Calculated properties

| crystal | system | theory | remark | EB(Zr 3d5/2) (adsorbate-free surface E_vac = 0, calibrated to one experimental line) [eV] |
|---|---|---|---|---|
| bare monoclinic ZrO2(-111) | surface Zr atom (bonded to 6 O, and to Cl of the adsorbate; 1.3 Å below the adsorbate-free surface's top heavy atom; one of 4 alike) beside reacted SiCl4 (split into Cl3Si (on O and Zr) and Cl (on Zr)), coverage 0.75 per nm² | HSE06 ΔSCF on r2SCAN+rVV10 geometries | its lab check passed, but had no case like this; its calibration, in a metal, may not carry over; other products may be lower; less sure for a transition metal in a compound | 186.83 |